{"formula": "Co4Al5Si", "sg": "C2/m", "xc": "r2SCAN", "DOS within ~0.2 eV of EF [states/eV per atom]": 0.536}
{"formula": "AgAuCaSr", "case": "slab cut parallel to the (110) plane, with a thickness of about 8 Å", "xc": "HISS", "DOS within ~0.2 eV of EF [states/eV per atom]": 0.571}
{"formula": "ordered GaAs0.5Sb0.5", "sg": "P21", "xc": "PBEsol", "DOS within ~0.2 eV of EF [states/eV per atom]": 0.384}
{"formula": "Hf2S4Se2V", "sg": "C2/m", "case": "2D form, 1L", "xc": "LDA", "DOS within ~0.2 eV of EF [states/eV per atom]": 0.516, "spin polarisation of the electronic states near the Fermi level [%]": 91.94, "max. atomic spin moment ms [μ_B]": 1.024}
{"formula": "Zr2Ge", "sg": "P-62m", "case": "(10-10) surface, 12.8 Å film", "xc": "HSE06", "DOS within ~0.2 eV of EF [states/eV per atom]": 0.570}
{"formula": "YSc2Te4", "case": "(001) film, about 13 Å thick (on the ordered crystal's own axes)", "xc": "HSE06", "DOS within ~0.2 eV of EF [states/eV per atom]": 0.447}
{"formula": "MgPt2Sn3Sr2", "sg": "Cm", "xc": "r2SCAN", "DOS within ~0.2 eV of EF [states/eV per atom]": 0.369}
{"formula": "(010)-oriented AgAl3 surface", "sg": "Pmmn", "case": "6.0 Å slab", "xc": "mTASK", "remark": "doubtful", "DOS within ~0.2 eV of EF [states/eV per atom]": 0.353}
{"formula": "CrRaS2", "case": "slab cut parallel to the (001) plane, with a thickness of about 9 Å, orientation given in the ordered crystal's own axes", "xc": "r2SCAN", "DOS within ~0.2 eV of EF [states/eV per atom]": 0.133, "spin polarisation of the electronic states near the Fermi level [%]": 99.97, "max. atomic spin moment ms [μ_B]": 3.480}
{"formula": "Al2As2GaP", "sg": "Immm", "xc": "PBEsol", "DOS within ~0.2 eV of EF [states/eV per atom]": 0.408, "modulus of rigidity (Hill average) [GPa]": 36.00, "E_VRH [GPa]": 95.54, "isotropic Poisson ratio (VRH)": 0.327, "polycrystalline P-wave velocity [km s⁻¹]": 5.410, "transverse elastic wave velocity in the polycrystal [km s⁻¹]": 2.742}
{"formula": "Zr6MoAg", "sg": "C2/m", "case": "(100) surface, 9.3 Å film", "xc": "LDA", "DOS within ~0.2 eV of EF [states/eV per atom]": 1.083}
{"formula": "(100)-oriented AgSbSe3 surface", "sg": "C2/m", "case": "13.6 Å slab", "xc": "r2SCAN", "DOS within ~0.2 eV of EF [states/eV per atom]": 0.537}
{"formula": "Co7IrNi2", "sg": "C2/m", "xc": "r2SCAN", "DOS within ~0.2 eV of EF [states/eV per atom]": 1.023, "spin polarisation of the electronic states near the Fermi level [%]": -66.21, "max. atomic spin moment ms [μ_B]": 1.916}
{"formula": "WCr", "sg": "P4/nmm", "case": "(001) surface, 18.0 Å film", "xc": "PBEsol", "DOS within ~0.2 eV of EF [states/eV per atom]": 0.907}
{"formula": "Y6Ga2Al", "sg": "P-62m", "case": "(10-10) surface, 13.5 Å film", "xc": "BEEF-vdW", "DOS within ~0.2 eV of EF [states/eV per atom]": 1.344}
{"formula": "Nb2CSe2", "sg": "P-3m1", "case": "sheet, 1 layer", "xc": "LDA (VWN)", "DOS within ~0.2 eV of EF [states/eV per atom]": 0.194}